First-principles data

| Compound | Space group | Functional | Remark | Formation energy referenced to the C2/m phases of Ba2Cu2SSe2 and Ba2Cu2TeSe2 [meV/atom] |
|---|---|---|---|---|
| Ba4Cu4TeSSe4 | P-1, No. 2 | LDA | doubtful: it includes the strain energy of another functional's geometry | 22.02 |